Calculated properties

Y₄CTe₂ (space group C2/m, monoclinic) | r²SCAN+rVV10 | volume 24.8 Å³ per atom
MgZn2TeO6 (space group C2/c), Mg migration by the vacancy mechanism, charge: 2, path: the easiest that leads in all three directions | r²SCAN on a learned potential's paths | migration barrier in all three directions by its own sites alone 3.71 eV
ilmenite sodium bismuthate (space group R3̄, rhombohedral), mobile holes (h⁺) | HSE06 with spin–orbit coupling (remark: The holes are so heavy that they may hop rather than move in bands, which the calculation assumes) | highest power factor over relaxation time (300 K) 14 ×10¹⁰ W/(m K² s) | highest power factor over relaxation time (600 K) 12 ×10¹⁰ W/(m K² s) | highest power factor over relaxation time (900 K) 10 ×10¹⁰ W/(m K² s)
Ga₂Sm₃ (space group I4/mcm, tetragonal) | r2SCAN | energy above hull 0.0 meV/atom
Ru₅FeNb₂B₂ (space group P4/mbm, tetragonal) | r²SCAN with spin–orbit coupling | orbital moments (spins along a, Fe) 0.055 μB
TlSm₂ (space group Pmmn, orthorhombic) | r2SCAN | energy above hull 5 meV/atom | formation energy with spin-orbit coupling -0.425 eV/atom
SrRh2(P2O7)2 (space group P-1) | r2SCAN | rms displacement along one axis at 298 K (Sr) 0.111 Å | rms displacement along one axis at 298 K (Rh) 0.058 Å | rms displacement along one axis at 298 K (P) 0.066 Å | rms displacement along one axis at 298 K (O) 0.091 Å
Sc2VO4(AsO4) (space group I-4m2) | r2SCAN | hole polaron mass 15 m_e
tantalum nitride (101̄0) (P6̄2m)/beryllium oxide (101̄0) | r²SCAN+rVV10 | shortest distance across 2.20 Å | interface dipole 0.80 eV
Ti₂O₉P₂ (space group P1̄, triclinic), substitutional vanadium impurity at the titanium site, 2i, frac. coords. 0.14 0.38 0.31, growth conditions minimizing the defect's E_form | r²SCAN with HSE06 band edges | formation energy with Fermi level at valence band top (charge 0) 0.17 eV
BiB3O6 (space group Pca21), interstitial B, in the growth that favours it most | r²SCAN with HSE06 band edges (remark: further charges may be stable) | formation energy with Fermi level at valence band top (charge +3) -5.34 eV | formation energy with Fermi level at valence band top (charge +2) -2.14 eV | formation energy with Fermi level at valence band top (charge +1) 0.95 eV | formation energy with Fermi level at valence band top (charge 0) 5.70 eV | formation energy with Fermi level at valence band top (charge -1) 11.01 eV
Al₂AuY₂ (space group P4/mbm, tetragonal), 197Au Mössbauer effect | r2SCAN | quadrupole splitting (Au) 0.35 mm/s | field gradient Vzz (Au) 3.29 ×10²¹ V/m² | field gradient's asymmetry (Au) 0.00
RuIrZn6 (space group Pmm2) | r2SCAN | quadrupole coupling size (Ir) 117 MHz | highest NQR line (Ir) 59.1 MHz
Ga₂Ag₂TeS₃ (space group C2, monoclinic) | r2SCAN | hole polaron mass 0.60 m_e
19H-silicon carbide | r2SCAN | refractive indices for light polarised (across c) 2.562 | refractive indices for light polarised (along c) 2.606 [expt.: SiC (6H, P63mc): refractive index 2.6243 (at 691 nm, in the basal plane, prism); SiC (α, P63mc): refractive index 2.596 (along c, n_infinity, electronic long-wavelength limit)]
Sr3GaAl (space group Pmmn) | r2SCAN | net moment 0.00 μB per atom